First-principles data

Crystal, Case, Functional, Remark, Result
amorphous InGaZnO_x (In/Ga/Zn molar ratio 10/1/1), "In atom (bonded to 5 O; 3.06 Å from the defect) at interstitial H (charge -1; as H on metal; nearest metals In at 1.7 Å, In at 2.0 Å, In at 3.1 Å, In at 3.5 Å and Ga at 3.7 Å)", LAK on r2SCAN geometries, "such values missed their lab check, which had only other elements; a learned potential made the glass; usually not the lowest form at this charge", ¹¹⁵In quadrupole coupling C_Q (eQV_zz/h) 326 MHz
amorphous In-Ga-O with In:Ga = 1:2, "In atom (bonded to 5 O; to 6 O without the defect; 2.77 Å from the defect) at an O vacancy (charge 0; the missing O was bonded to 3 In and 1 Ga; nearest metals Ga at 1.8 Å, In at 2.0 Å, In at 2.0 Å, In at 2.8 Å and In at 3.6 Å)", LAK on r2SCAN geometries, "such values missed their lab check, which had only other elements; a learned potential made the glass", ¹¹⁵In quadrupole coupling C_Q (eQV_zz/h) 261 MHz
amorphous In-Ga-Zn oxide (In:Ga:Zn = 1:4:1), "In atom (bonded to 5 O; 3.60 Å from the defect) at an O vacancy (charge +2; the missing O was bonded to 3 Ga; nearest metals Ga at 1.7 Å, Ga at 2.3 Å, Ga at 2.3 Å, Ga at 3.4 Å and Ga at 3.6 Å)", LAK on r2SCAN geometries, "such values missed their lab check, which had only other elements; a learned potential made the glass; the sign means little, as η is near 1", ¹¹⁵In quadrupole coupling C_Q (eQV_zz/h) -194 MHz
amorphous InGaZnO_x (In/Ga/Zn molar ratio 3/1/1), "In atom (bonded to 5 O at 2.11 to 2.17 Å), quenched structure 8, no defects", r2SCAN with semicore states, "such values missed their lab check, which had only other elements; a learned potential made the glass; the sign means little, as η is near 1", ¹¹⁵In quadrupole coupling C_Q (eQV_zz/h) 144 MHz
amorphous InGaZnO_x (In/Ga/Zn molar ratio 5/1/3), "In atom (bonded to 6 O; 2.62 Å from the defect) at interstitial H (charge -1; as a hydroxyl; nearest metals Zn at 2.6 Å, In at 2.6 Å, Ga at 2.6 Å, Zn at 2.6 Å and Ga at 2.7 Å)", r2SCAN, "such values missed their lab check, which had only other elements; a learned potential made the glass; it may ionize in a larger cell; metals trap two of the electrons, and in HSE06 such forms are almost never as stable as charge +1; includes a lasting rearrangement of the glass", ¹¹⁵In quadrupole coupling C_Q (eQV_zz/h) 160 MHz; quadrupolar asymmetry parameter η_Q 0.89
amorphous In-Zn oxide (In:Zn = 2:1), "In atom (bonded to 6 O; 3.64 Å from the defect) at an O vacancy (charge +2; the missing O was bonded to 3 In; nearest metals In at 1.9 Å, In at 2.2 Å, In at 2.5 Å, In at 3.0 Å and In at 3.2 Å)", LAK on r2SCAN geometries, "such values missed their lab check, which had only other elements; a learned potential made the glass", ¹¹⁵In quadrupole coupling C_Q (eQV_zz/h) 135 MHz
amorphous In-Zn oxide (In:Zn = 5:1), "In atom (bonded to 6 O; 3.06 Å from the defect) at interstitial H (charge -1; as H on metal; nearest metals In at 1.8 Å, In at 2.1 Å, In at 2.8 Å, In at 3.1 Å and In at 3.2 Å)", r2SCAN, "such values missed their lab check, which had only other elements; a learned potential made the glass; usually not the lowest form at this charge", ¹¹⁵In quadrupole coupling C_Q (eQV_zz/h) 182 MHz; quadrupolar asymmetry parameter η_Q 0.45
amorphous InGaZnO_x (In/Ga/Zn molar ratio 2/1/1), "In atom (neighbours O at 2.17, 2.19, 2.20, 2.24 and 2.26 Å; H at 1.87 Å; nearest metal Ga at 3.15 Å; 1.87 Å from the defect) at an O vacancy with one H 2.2 Å away (charge -1; as H on metal; the missing O was bonded to 1 In and 2 Ga; the metals nearest to the vacant site are Ga at 1.0 Å, Ga at 1.8 Å, In at 2.7 Å, In at 3.0 Å and Zn at 3.4 Å)", HSE06 on r2SCAN geometries, "such values missed their lab check, which had only other elements; a learned potential made the glass; metals trap two of the electrons, and in HSE06 such forms are almost never as stable as charge +1", ¹¹⁵In quadrupole coupling C_Q (eQV_zz/h) -172 MHz; quadrupolar asymmetry parameter η_Q 0.33